Calculated properties

When the etch step *Ti + *OH + HF(g) + NH3(g) → *Ti-F + H2O(g) + NH3(g) (HF turning OH into H2O, with NH3 as the proton's relay, with its F going to Ti) on hydroxylated tetragonal SrTiO3(001), SrO-ended, with 3.3 OH that bridge two Sr and 3.3 lattice OH per nm² (1.21 nm² cell) is calculated with HSE06-D3(BJ)//r2SCAN+rVV10 (remark: not checked against measurements; a better way to the gas may need less; a higher saddle may lie on the way; the saddle covers only a later part of the step; the surface is metastable, as it has a lower form), the overall activation barrier including product desorption (maximum energy increase from any state to a subsequent one) is 2.54 eV. When Cu/Au(111) (single adatom, 3% biaxial tensile strain) is calculated with RPBE (remark: the same calculation in r2SCAN+rVV10 missed its lab check on metal adatoms), the adatom binding energy relative to the free atom (negative = bound) is -2.302 eV. When polar orthorhombic (Pca21) Hf0.5Zr0.5O2 with Sc on 6.25% of the cation sites and Cl on 3.12% of the anion sites (stress-free, one quasi-random Hf15Zr15Sc2O62Cl2 cell) is calculated with HSE06 hybrid DFT (remark: not checked against measurements), the lattice parameter a is 5.285 Å, the b-axis length is 5.073 Å and the cell parameter c is 5.100 Å. When the recoil ejection of S from the surface of initially bare Mo(100), then modified (added S: 10.1 per nm²) (kick along the outward normal to the S atom, which has 4 S-Mo bonds to the surface and is outermost, 0.79 nm² cell at 0 K, one trajectory after a recoil of 5.7 eV) is calculated with r2SCAN molecular dynamics, the maximum force opposing ejection of the S atom is 3.45 eV/Å, the S rise at F_max is 0.79 Å, the trajectory angle to the surface normal upon detachment of the sulfur is 0 deg, the lateral KE of the ejected S as it comes clear is 0.00 eV, the slab kinetic energy at the moment of S escape is 0.16 eV and the max. displacement in the slab as the S gets clear is 0.12 Å. When an In atom (bonded to 5 O and 1 H; to 5 O without the defect; 2.09 Å from the defect) at interstitial H (charge -1; as H on metal; nearest metals In at 1.8 Å, In at 2.1 Å, Zn at 3.0 Å, In at 3.1 Å and In at 3.4 Å) in amorphous In-Ga-Zn-O (In:Ga:Zn = 4:1:1) is calculated with r2SCAN meta-GGA (remark: not checked against measurements; a learned potential made the glass; usually not the lowest form at this charge; without the cell's charged background, about 0.2 eV higher per unit of positive charge; with the core hole its sign may differ), the initial-state In 1s binding energy relative to the average for indium in the defect-free film is 0.40 eV and the defect-induced initial-state shift in the In 1s binding energy of the same atom is -0.26 eV. When the recoil ejection of ZnCl from the surface of OH-bearing amorphous InGaZnO₄ in reconstructed form, with OH exchanged for Cl at 6.9 per nm² (ZnCl (bridging ligands included) kicked normal to and out of the surface, 3 Zn-O, 1 Zn-Cl and 2 Cl-Zn bonds to the surface, Zn lying 1.70 Å below the top atom, 1.16 nm² lateral cell, 0 K) is calculated with HSE06 on r2SCAN geometries (remark: not checked against measurements; a learned potential made the glass), the unrelaxed removal energy of neutral ZnCl (all atoms fixed) is 8.50 eV. When vacancy-mediated Cd diffusion in AlRh (space group Pm3̄m) (Rh sublattice, paired with V_Rh, rich limits at the elemental references or the onset of spontaneous vacancy formation, other compounds not considered) is calculated with RPBE on r2SCAN geometries (remark: the same calculation in r2SCAN missed its lab check; may not be converged with the cell's size; an upper bound; diffusion in real samples may be far faster), the activation energy for diffusion including vacancy formation in the rhodium-rich limit is 4.50 eV and the activation energy for diffusion including vacancy formation in the aluminum-rich limit is 2.91 eV. We ran r2SCAN meta-GGA on wurtzite Zn₀.₆₇Mg₀.₃₃O:Sn with 4.17% cation-site substitution and 4.17% of cation sites vacant for charge compensation (zero external stress, single Zn₂₈Mg₁₆Sn₂O₄₈ SQS cell, concerted ferroelectric switching via layered hexagonal geometry) (remark: the same calculation in r2SCAN+rVV10 missed its lab check; real films switch at far lower fields) and found that its intrinsic coercive field from max. dE/dP along the path, forward switching is 5.1 MV/cm and its Ec (intrinsic, max. path slope, backward) is 7.2 MV/cm. We ran rev-vdW-DF2 on the N₂H₄ adsorption complex on clean Al(111) (coverage 0.91 × 10¹⁴ cm⁻², molecular state) (remark: the same calculation in r2SCAN+rVV10 missed its lab check) and found that its adsorbate binding energy Eb (more negative = stronger binding) is -0.85 eV. We ran rev-vdW-DF2 on Zr(CH3O)(MeCp)(CH3) adsorbed on Al-terminated D023-ZrAl3(110) (remark: this method missed its lab check) and found that its ΔE_form (ref. Zr(s), CH₄(g), H₂O(g), H₂(g)) is 3.86 eV. When an interstitial S atom in rutile SnO₂ (space group P4₂/mnm) (at the energy minimum of the migration path) is calculated with r2SCAN meta-GGA (remark: a rival form or path lies close; not checked against measurements), the relaxation volume in charge state +2 with the Fermi level at the valence band maximum is 16.9 Å³ and the relaxation volume in charge state +2 with the Fermi level at the conduction band minimum is 34.0 Å³. We ran RPBE//rev-vdW-DF2 on adsorbed SiCl₂OH on Si-terminated Mo₃Si(110) carrying 11.8 pre-adsorbed O per nm² (surface cell area 1.35 nm²) (remark: the same calculation in rev-vdW-DF2 missed its lab check on clean surfaces; the surface itself rearranges; the layer rearranges into a lower form than its reference) and found that its formation energy with H₂O(g), SiH₄(g), HCl(g) and H₂(g) as reference species is -1.53 eV and its adsorption energy penalty vs. the clean surface (positive = weaker binding) is 1.04 eV. We ran binary-encounter-Bethe (BEB) theory on G0W0 levels//ωB97X-D3(BJ) on gaseous GeMe3Et (name: ethyltrimethylgermane) (remark: this method missed its lab check) and found that its peak total electron-impact ionisation cross-section is 19.8 Å². We ran optB88-vdW on rev-vdW-DF2 geometries on an ordered monolayer of the thiol C10H5F17S (R-SH → RS* + H*, R = 1H,1H,2H,2H-perfluorodecyl, H* on a surface anion) on adsorbate-free hexagonal-phase La₂O₃(0001) (surface density 3.74 molecules per nm², 2 in each cell) (remark: this kind of calculation missed its lab check; such changes were mostly too negative; includes a rearrangement of the surface) and found that its coating-induced vacuum level shift without band bending is 1.34 eV. We ran r2SCAN meta-GGA on vanadium substituting for Si in 4H-SiC (space group P6₃mc) (most favourable atomic arrangement for each defect charge) (remark: not checked against measurements) and found that its (1−/0) CTL above the VBM is 1.75 eV, its pressure derivative of the (0/-1) level position above the valence-band maximum is 14 meV/GPa and its pressure coefficient of EC − ε(0/-1) is -12 meV/GPa. When Al(EtCp)(CH3) adsorbed on Al/Ru-terminated RuAl(110) is calculated with r2SCAN+rVV10//rev-vdW-DF2 (remark: the same calculation in rev-vdW-DF2 missed its lab check; an adsorbate's ring lies on the surface, and has nearly left its metal; some starts fell apart, so it may be short-lived; the slab's lower magnetic state isn't used), the ΔEf (vs. Al(s), CH₄(g), H₂(g)) is 5.39 eV.